Crystal & Symmetry & Method & Calculated band gap [eV] \\
\hline
TiTaO$_4$ & P$\bar{1}$ & r2SCAN+U & 1.02 \\
CsClO$_4$ & I$\bar{4}$ & HSE06 & 7.59 \\
LiY$_2$ZrON$_3$ & R3m & HSE06 & 2.44 \\
BaFe12O19 & P63mc & HSE06 & 2.55 \\